HSE06 predicts that Si<sub>Hf</sub>–Ti<sub>Hf</sub> in baddeleyite-type hafnium dioxide (charge -1, spin 1/2, about C1 symmetry, nucleus: Hf with 7 O at 2.06 to 2.24 Å, 3.34 Å from the atom with the most spin) (remark: hardly checked against measurements for such a metal; the isotropic part lacks core polarization) has a Hf-177 isotropic HFCC of 4.50 MHz and a ¹⁷⁷Hf anisotropic hyperfine parameter b (A∥ = a + 2b) of -0.15 MHz.